First-principles data

| Crystal | Symmetry | Method | r2SCAN-calculated Rashba SOC parameter α of the VB edge [eV Å] | Valley splitting at the valence band maximum (r2SCAN) [meV] |
|---|---|---|---|---|
| Tl3NbSe4 | I-43m | r2SCAN with spin-orbit coupling | 0.37 | 0.000 |
| Pb3InPSe3 | R3m | r2SCAN with spin-orbit coupling | 1.13 | 0.000 |
| In5As3S3 | Pmm2 | r2SCAN with spin-orbit coupling | 0.22 | 0.000 |
| defect chalcopyrite CdIn2Te4 | I-4 | r2SCAN with spin-orbit coupling | 0.20 | 0.000 |
| RbHf2AsS3 | Cm | r2SCAN with spin-orbit coupling | 0.78 | 0.000 |
| NaPb2SbS4 | C2 | r2SCAN with spin-orbit coupling | 2.01 | 0.000 |
| CaHfO3 | Ima2 | r2SCAN with spin-orbit coupling | 0.19 | 0.000 |
| Pb3InS3Br | P3m1 | r2SCAN with spin-orbit coupling | 0.64 | 0.000 |
| In2AlAsTe3 | Pmm2 | r2SCAN with spin-orbit coupling | 1.41 | 0.000 |